At the DFT-PBEsol level, a single H atom adsorbed on Zr(0001) shows an adatom–Zr bond length (shortest) at the lowest-barrier diffusion transition state of 2.04 Å, a perpendicular height at the transition state for the most favourable hop, referenced to the clean surface's highest atom of 1.25 Å and an abs(μ_spin) on the adatom (Hirshfeld, easiest-hop saddle) of 0.00 μ_B.